First-principles data

With BEEF-vdW, we obtain for Co3FeTi4 (space group I4/mmm) (I4/mmm order with 42% unlike pairs) a N(E) within ~0.4 eV of E_F of 0.902 states/eV per atom, a spin polarisation near the Fermi level of 29.11 % and a maximum spin magnetic moment on a single atom of 0.856 Bohr magnetons.